At the PET-MAD (a learned potential, grain ang: 16, relaxed ang: 12) level, a Σ17(410) grain boundary in W with F in hole 1 shows a grain boundary segregation energy per defect of -4.22 eV and an excess volume of 0.494 angstrom.
According to HSE06 (VASP, on a learned potential's structure), Rn hopping along O-Si⁴⁺-O in large amorphous SiO2, model A (around 60: Si-O-Si 125° and 125°) has a defect formation energy relative to the atom in c-Si of -7.23 eV and an energy change ΔE of the diffusion jump of 0.203 eV.
According to r2SCAN (VASP, relaxed), Se in a void on the film side of the a-Ti0.50Si0.50/Si interface (wide sample 1, site 1, coordinated by 4 Ti and 6 Si) has a ΔE_seg (bulk reference) of -0.553 eV, an electron Schottky barrier shift ΔφBn of -0.0769 eV and a ΔV (doped − undoped) of 11.6 Å^3.
At the HSE06 (our DFT code, free layers: 2, k points: 12, layers: 4) level, O/Al/Au/Al(111) at +10.5% strain shows an O adsorption energy at 1/4 ML coverage of -4.45 eV, a differential Ead of O (θ from 1/4 to 1/2 ML) of -4.81 eV, an adsorption energy of oxygen on increasing the coverage from 1/2 to 1 ML of -5.44 eV and a work-function change Δφ at 1/4 monolayer of -0.16 eV.
At the a tunnelling model on HSE06 + spin-orbit coupling level, substitutional As on Si site 13 (6 Ti and 2 Si neighbors) in the film of the amorphous Ti0.50Si0.50/Si contact (sample 6) shows a log10(ρc [Ω·cm²]) of -9.19.
According to r2SCAN, the B-doped Rh Σ5(310) GB (interstitial site 1) has a grain boundary segregation energy per defect of -1.14 eV, a GB energy of 0.688 J m-2 and an excess volume of 0.504 angstrom.
At the r2SCAN level, Sn_Si at the a-Ti0.33(Si,Ge)0.67/Si0.5Ge0.5 interface (sample 3, plane 4, site 2, coordinated by 4 Si) shows a ΔV (doped − undoped) of 7.59 Å^3, a residual energy E_res after removing the dopant of 0.00012 eV and a magnitude of the irreversible volume change left after dopant removal of 0.13 Å^3.
At the PET-MAD (a learned potential, unrelaxed) level, Si-site In at the junction of amorphous Ti0.50(Si,Ge)0.50 with Si0.5Ge0.5 (sample no. 4, layer 3, site no. 1, local environment: 3 Ge, 1 Si) shows a ΔE_seg (bulk reference) of -0.216 eV.